First-principles data

compound	method	minimum bond length from adsorbed-species hafnium to surface nitrogen [Å]	shortest bond from adsorbate Hf to surface Hf [Å]	minimum bond length from adsorbed-species nitrogen to surface hafnium [Å]	longest intra-adsorbate Hf-N bond length [Å]	longest intra-adsorbate C-N bond length [Å]	longest intra-adsorbate Hf-C bond length [Å]
Hf(N(CH3)2)3(NH2)Cp adsorbed on Hf/N-terminated HfN(100)	rev-vdW-DF2	2.35	3.42	2.25	2.68	1.48	2.65